Simulation summary

magnesium germanium nitride (MgGeN₂) (P3m1), Ga-for-Ge substitution, 1/9 substitution | r²SCAN | total magnetization of the cell 1 μ_B | maximum site-projected spin moment 0.271 μ_B
ordered Mg₀.₅Zn₀.₅O(001) surface (I4₁/amd), d_slab = 8.5 Å | SevenNet-l3i5 (machine-learned potential) | surface formation energy 0.68 J m-2
TiNbC₂ (P2/m) | SCAN | density of states within about 0.4 eV of the Fermi energy 0.285 states/eV per atom
211 MAX phase Zr₂AlC, neutral interstitial Al, 32-atom host supercell | LDA | density of states within about 0.4 eV of the Fermi energy 0.353 states/eV per atom
CdMg5Te6 (C2), Al substituting for Mg (site 3 of 3), 1 in 15 | r2SCAN+D3(BJ) (remark: doubtful: it includes the strain energy of another functional's geometry) | ΔE_sub 1.81 eV
TiSi (Cmmm), (010) surface, 12.4 Å film | MACE-MPA-0 (machine-learned potential) | surface formation energy 1.22 J m-2
ordered Cd₀.₅Zn₀.₅Se(112̄0) surface (P3m1), d_slab = 4.1 Å | LDA | surface formation energy 0.36 J m-2
rock salt gallium arsenide | GGA-PBE | theoretical energy gap 0.00 eV [experiment: GaAs (phase not stated): band gap 1.4 eV (cesiated surface)]
Sb₂Se₂S, atomically thin sheet | GGA-PBE (remark: doubtful) | conduction band minimum below the vacuum level 4.49 eV
ordered WSe₁.₅Te₀.₅ (P2₁/m), atomically thin sheet, 2L | optB86b-vdW | conduction band minimum below the vacuum level 3.62 eV
Ti2CN (R-3m), (11-20) surface, 7.6 Å film | GGA-PBE | workfunction 3.62 eV
SnSi₂Ge₃ (P3m1), neutral Li interstitial, 24 atoms per supercell, pure elements as reference | rSCAN (remark: doubtful: it includes the strain energy of another functional's geometry) | formation enthalpy 0.25 eV